DFT results

Fe1 H4 Mn1 (space group P1), start: r²SCAN
functional: spin-polarised G₀W₀@r2SCAN
margin from the conduction edge up to the lowest empty d level by G0W0 from r2SCAN: 0.00 eV